Compound	Case	Functional	Remark	Result
heavily germanium-doped SnO₂ (P42/mnm) with 3.12% tin-site substitution (8.6×10²⁰ cm⁻³)	regularly spaced neutral dopants, constrained to the pristine r2SCAN cell, no SO coupling	HSE06 on r2SCAN geometries	not checked against measurements	impurity potential seen by electrons 1.28 eV from E_C at a crystal momentum transfer of 0.66 Å⁻¹ (rms matrix element × V_cell) 15 eV Å³
4H-SiC (space group P6₃mc) in which Sn replaces 2.78% of the C atoms (1.3×10²¹ cm⁻³)	periodic supercell, dopant charge state q = 0, h site next to 4 Si, undoped r2SCAN cell parameters, site point group 3m, SOC not included	TASK on r2SCAN geometries	not checked against measurements; another form is close in energy, and other methods may prefer it	impurity potential seen by electrons 0.40 eV from E_C at a crystal momentum transfer of 0.79 Å⁻¹ (rms matrix element × V_cell) 80 eV Å³
β polymorph of Ga₂O₃ (C2/m) with 9.5×10²⁰ hydrogen atoms per cm³ in place of 1.67% of its oxygen atoms	neutral dopant in a periodic supercell, site coordinated by 3 Ga (1 tetrahedral), undoped r2SCAN lattice parameters, C_s site symmetry, without SOC	TASK on r2SCAN geometries	not checked against measurements; another form is close in energy, and other methods may prefer it	impurity potential seen by electrons 1.19 eV from E_C at a crystal momentum transfer of 0.67 Å⁻¹ (rms matrix element × V_cell) 93 eV Å³
Sb-doped 3C-SiC (F-43m) with 3.12% of the C sites substituted (1.5×10²¹ cm⁻³)	regularly spaced neutral dopants, constrained to the pristine r2SCAN cell, no SO coupling	r2SCAN meta-GGA	not checked against measurements	impurity potential seen by electrons 0.00 eV from E_C at a crystal momentum transfer of 1.44 Å⁻¹ (rms matrix element × V_cell) 130 eV Å³